hydroxylated α-cristobalite SiO₂(101) (single silanols, 4.9 OH/nm²), surface O atom (bonded to 2 Si, and to La of the adsorbate; 1.7 Å below the adsorbate-free surface's top heavy atom) beside the adsorbed product of the step O-La(C5H5)2* + O3 → O-La(C5H5)(C5H5O3)* (earlier: LaCp3 binds at O-H and loses Cp as CpH), surface concentration Γ = 0.61 nm⁻² / PBEsol ΔSCF on r2SCAN+rVV10 geometries (remark: its lab check passed, but had no case like this; the product may have lower forms) / BE(O 1s) relative to E_vac of the surface prior to adsorption (single-line experimental calibration) 538.37 eV / O 1s CLS relative to the substrate component 0.43 eV
hydroxylated monoclinic HfO2(-111), with 2.3 terminal OH and 2.3 bridging OH per nm², O atom (in C4FeO4; bonded to C; one of 2 alike) of the adsorbed product of the step Fe(CO)5 → Fe(CO)4* + CO, coverage 0.76 per nm² / HSE06 ΔSCF on r2SCAN+rVV10 geometries (remark: its lab check passed, but had no case like this; the product may have lower forms; less sure, as electrons probably drifted into a level that the hole pulls down) / BE(O 1s) relative to E_vac of the surface prior to adsorption (single-line experimental calibration) 538.80 eV / O 1s CLS relative to the substrate component 3.60 eV
surface-hydroxylated (0001) α-Al₂O₃ (areal density of bridging OH = 15.3 nm⁻²), surface O atom (bonded to 2 Al, and to Al of the adsorbate; level with the adsorbate-free surface's top heavy atom) beside the adsorbed product of the step O-H* + AlMe2(OiPr) → O-AlMe(OiPr)* + CH4, surface concentration Γ = 0.73 nm⁻² / HSE06 ΔSCF on r2SCAN+rVV10 geometries (remark: its lab check passed, but had no case like this; the product may have lower forms) / BE(O 1s) relative to E_vac of the surface prior to adsorption (single-line experimental calibration) 533.82 eV / O 1s CLS relative to the substrate component -0.33 eV